Task: estimate the r²SCAN result for NiAuCu3In (space group P3m1).
Answer: ρ_calc 11.23 g cm⁻³, mean distance to the closest neighbouring atom 2.548 Å, lattice parameter along the a axis 4.259 Å, unit-cell parameter c 5.282 Å and mean distance between the nickel site and the 14 closest atoms 2.776 Å

Q: What does r²SCAN give for La2Ni3MnSn4 (space group P-4m2) (remark: not the ground state)?
A: The net magnetization is 0.4 μB/atom.

Q: What does SevenNet-0 (machine-learned potential) give for Al2SnTe (space group I-42d)?
A: The atomic volume is 31 Å³/atom.

Q: What does GGA-PBEsol give for PbCuDy (space group P63mc)?
A: The formation energy from the elements is -0.4 eV atom⁻¹.

Q: What does GGA-PBEsol give for Pd6FeMn2 (space group Fmmm) (+4.5% [100]/[010] shear strain) (remark: not the ground state)?
A: The electronic DOS in a window of about ±0.2 eV centered on the Fermi energy is 0.862 states/eV per atom, the spin polarisation near the Fermi level is -30.22 %, the maximum local spin moment is 3.661 μB, the E_strain is 8.530 meV per atom and the τ is 4.260 GPa.

Task: estimate the GGA-PBEsol result for CdHgSe2 (space group P-4m2).
Answer: atomic volume 29 Å³/atom

Q: What does r²SCAN give for RuBaPF (space group P4/nmm)?
A: The electronic DOS in a window of about ±0.2 eV centered on the Fermi energy is 0.246 states/eV per atom.

Task: estimate the r²SCAN result for PbGeO4 (space group Cmmm).
Answer: formation energy from the elements -1.3 eV atom⁻¹